Ge1 Mg1 O3 Sn1 (Cm) was studied in LDA (remark: doubtful: the cell and its end members may not have kept one structure), where its mixing enthalpy with respect to C2/m MgSn2O3 and C2/m MgGe2O3 equals 12.49 meV atom⁻¹.
Within PBEsol, Mg2SnGe3O6 (Cm) (remark: doubtful: the cell and its end members may not have kept one structure) is found to have a mixing enthalpy with respect to C2/m MgSn2O3 and C2/m MgGe2O3 of 12.34 meV atom⁻¹.